{"formula": "K2Se2", "sg": "P-62m, No. 189", "xc": "r²SCAN+rVV10", "calculated density [g cm⁻³]": 2.90, "decomposition energy (negative if stable) [meV per atom]": -20, "cohesive energy per atom [eV atom⁻¹]": 2.92}
{"formula": "InCo2Y2", "sg": "Immm, No. 71", "xc": "DFT (r2SCAN)", "bulk modulus K [GPa]": 71}
{"formula": "Sn8CrSr7F48", "sg": "I4/mmm, No. 139", "xc": "r²SCAN0", "calculated energy gap [eV]": 4.8}
{"formula": "AlCd2CuTe4", "sg": "I-42m, No. 121", "xc": "DFT (r2SCAN)", "volume per atom [Å³/atom]": 31}
{"formula": "Ga3ZnY2", "sg": "P3m1, No. 156", "xc": "DFT (r2SCAN)", "volume per atom [Å³/atom]": 20}
{"formula": "In2Bi", "sg": "P63/mmc", "xc": "DFT (LDA)", "shear elastic modulus [GPa]": 10, "modulus of elasticity [GPa]": 29}
{"formula": "GaMn3V2", "sg": "Cmmm, No. 65", "xc": "DFT (r2SCAN)", "calculated density [g cm⁻³]": 6.77, "decomposition energy (negative if stable) [meV per atom]": 3, "cohesive energy per atom [eV atom⁻¹]": 3.91, "DOS at E_F [per eV per atom]": 0.40}
{"formula": "Ga3Cu2Y", "sg": "C2/m, No. 12", "xc": "r²SCAN+rVV10", "bulk modulus K [GPa]": 107}
{"formula": "MnSn3", "sg": "P-1", "xc": "DFT (r2SCAN)", "volume per atom [Å³/atom]": 24}
{"formula": "Ta2NbRu", "sg": "Fm-3m", "case": "(110) surface", "xc": "DFT (r2SCAN)", "remark": "on (110), O next to Nb and Ta, H to Ta", "ΔE‡_diss(H2O*, r²SCAN) [eV]": 0.32, "TS energy for H2O bond scission calculated with the r2SCAN meta-GGA [eV]": -0.53}
{"formula": "Al3YC3", "sg": "P63/mmc, No. 194", "xc": "r²SCAN+rVV10", "calculated minimum direct energy gap [eV]": 1.21, "calculated band gap in the presence of spin-orbit coupling [eV]": 0.20}
{"formula": "InCu3Te4", "sg": "I-42m, No. 121", "xc": "r²SCAN+rVV10", "volume per atom [Å³/atom]": 27}
{"formula": "CuY3GeSe7", "sg": "P63, No. 173", "xc": "DFT (r2SCAN)", "volume per atom [Å³/atom]": 24}
{"formula": "GaNbP2O12S", "sg": "Cc, No. 9", "xc": "an optimally tuned hybrid (PBE-based)", "tuned fraction of short-range exact exchange [%]": 35.0, "spread of the WF selected for tuning [Å²]": 0.84}
{"formula": "PbY4Ti3O14", "sg": "R-3m", "case": "(20-25) surface", "xc": "DFT (r2SCAN)", "remark": "may be polar", "surface energy [J m⁻²]": 1.2}
{"formula": "Ga2MnTi", "sg": "P4/mmm, No. 123", "xc": "DFT (r2SCAN)", "calculated density [g cm⁻³]": 6.75, "decomposition energy (negative if stable) [meV per atom]": -12, "cohesive energy per atom [eV atom⁻¹]": 3.80, "DOS at E_F [per eV per atom]": 0.52}